Simulation summary

With GGA-PBEsol, we obtain for NaLi7HfO6 [P1] an energy of mixing from Li8HfO6 and Na8HfO6 in the R-3 structure of 37.77 meV/atom.

Calculations on rhombohedral Na5Li3HfO6 [No. 146] with GGA-PBEsol (remark: doubtful: the cell and its end members may not have kept one structure) yield an energy of mixing from Li8HfO6 and Na8HfO6 in the R-3 structure of 7.897 meV/atom.

Calculations on triclinic Na6Li2HfO6 [No. 1] with WC (remark: doubtful: it includes the strain energy of another functional's geometry) yield an energy of mixing from Li8HfO6 and Na8HfO6 in the R-3 structure of -0.681 meV/atom.